1. Y₃Cu₂ (Cmmm): PET-OMAD-S (machine-learned potential) (remark: without LO-TO splitting) highest zone-center phonon frequency 179 cm-1
2. Cs4BeAs2 (R-3m): PBEsol (remark: without LO-TO splitting) highest zone-center phonon frequency 769 cm-1
3. NiCuP₂ (P3̄m1): GAM (remark: without LO-TO splitting) highest zone-center phonon frequency 385 cm-1
4. Ti₄MoS₅Se₅ (P3m1): r²SCAN+rVV10 (remark: without LO-TO splitting) highest zone-center phonon frequency 391 cm-1
5. CdHg₄Se₅ (I4̄): MACE-MPA-0 (machine-learned potential) (remark: without LO-TO splitting) highest zone-center phonon frequency 158 cm-1
6. Ti₂Au (I4/mmm): rVV10 (remark: without LO-TO splitting) highest zone-center phonon frequency 297 cm-1
7. CsKIn₂O₂ (Cm), applied [001]–[010] shear of +2.4%: r2SCAN (remark: without LO-TO splitting) highest zone-center phonon frequency 399 cm-1
8. TiRhPdAg (Pmmm): HSE12 (remark: without LO-TO splitting) highest zone-center phonon frequency 246 cm-1
9. In₄N₂PSb (P3m1), under biaxial strain of -1% in the (0001) plane: r2SCAN (remark: without LO-TO splitting) highest zone-center phonon frequency 507 cm-1
10. MgYZnGa (F4̄3m): r2SCAN (remark: without LO-TO splitting) highest zone-center phonon frequency 215 cm-1
11. Ba₂LaRuO₆ (R3̄), +1% [112̄0] uniaxial strain: HSE06 (remark: not the ground state; without LO-TO splitting) highest zone-center phonon frequency 756 cm-1
12. BaSnO₃ (barium metastannate) (R3̄): PBEsol (remark: without LO-TO splitting) highest zone-center phonon frequency 588 cm-1; vs measured: BaSnO3 (cubic perovskite, Pm-3m): highest zone-centre phonon = 723 cm⁻¹ (single crystal, LO3 mode, flux-grown, far-IR spectroscopy)
13. CsRb2Ir3S6 (Cm), +2% biaxial strain in the (001) plane, other dimensions held: r2SCAN (remark: without LO-TO splitting) highest zone-center phonon frequency 348 cm-1
14. Ac₂O₃ (actinium sesquioxide) (P3̄m1), at p = 4 GPa: r2SCAN (remark: without LO-TO splitting) highest zone-center phonon frequency 432 cm-1
15. HfMoB₄ (P6/mmm): PET-OMAD-S (machine-learned potential) (remark: without LO-TO splitting) highest zone-center phonon frequency 778 cm-1
16. FeSi-type RuGe, +0.5% [110] uniaxial strain: SevenNet-0 (machine-learned potential) (remark: without LO-TO splitting) highest zone-center phonon frequency 223 cm-1
17. NaHf₂N₃ (P3̄m1), +1% (0001) biaxial strain, out-of-plane dimension fixed: HSE06 (remark: without LO-TO splitting) highest zone-center phonon frequency 645 cm-1
18. Lu₂ZrIn (P4/mmm), constrained to the Sc₂ZrIn lattice: PBEsol (remark: without LO-TO splitting) highest zone-center phonon frequency 174 cm-1
19. GaNbO4 (C2/m), -1.5% biaxial strain in the (001) plane: PBEsol (remark: without LO-TO splitting) highest zone-center phonon frequency 907 cm-1
20. NbAuAl (P6̄m2): HSE06 (remark: without LO-TO splitting) highest zone-center phonon frequency 345 cm-1
21. Zn3InAlS6 (R3m), on the lattice of Zn3GaAlS6: rVV10 (remark: without LO-TO splitting) highest zone-center phonon frequency 415 cm-1
22. Ti₂GeSi₂ (Immm): PBEsol (remark: without LO-TO splitting) highest zone-center phonon frequency 469 cm-1
23. InAl₂NAs₂ (Cm): PBEsol (remark: without LO-TO splitting) highest zone-center phonon frequency 629 cm-1
24. W₂TiMoTe₈ (P3m1): r²SCAN+rVV10 (remark: without LO-TO splitting) highest zone-center phonon frequency 299 cm-1